LiLaYC3O9F (P3m1, trigonal) by vdW-DF2 (remark: doubtful: the cell and its end members may not have kept one structure) → enthalpy of mixing ΔH_mix from the P-6m2 end members LiLa2C3O9F and LiY2C3O9F 3.885 meV per atom